Ba1 S4 Sn3 (Pm) by r²SCAN+rVV10 (remark: without LO-TO splitting) → highest zone-center phonon frequency 318 cm⁻¹
Bi1 In2 S4 (Imma) by r²SCAN+rVV10 → volume 25.6 Å³ per atom
Na4Ga3Ge3O12Br (P-43n) by r²SCAN → highest phonon frequency 882 cm-1, mean phonon frequency 355 cm-1, Debye temperature of the mean phonon frequency 681 K, widest phonon gap 179 cm-1, zero point energy 66.1 meV/atom, isochoric specific heat at 298 K 0.553 J/(g K)
Ba2 O2 Sb2 Se3 (C2/m) by r²SCAN with spin–orbit coupling (remark: The undoped crystal's own electrons and holes change the coefficient by 10 μV/K or more up to 10¹⁸ per cm³ at 900 K, and the second set's often at heavier doping and lower temperature too. Those values hang on the gap, and on giving electrons and holes the same relaxation time. r2SCAN usually makes a gap too narrow. HSE06 gives these bands a gap of 1.39 eV) → undoped conductivity over relaxation time (best conducting, 600 K) 0.00042 ×10¹⁸ per Ω m s, undoped conductivity over relaxation time (best conducting, 900 K) 0.028 ×10¹⁸ per Ω m s, undoped conductivity over relaxation time (second, 600 K) 0.00019 ×10¹⁸ per Ω m s, undoped conductivity over relaxation time (second, 900 K) 0.012 ×10¹⁸ per Ω m s, undoped conductivity over relaxation time (third, 600 K) 3.5e-05 ×10¹⁸ per Ω m s, undoped conductivity over relaxation time (third, 900 K) 0.0021 ×10¹⁸ per Ω m s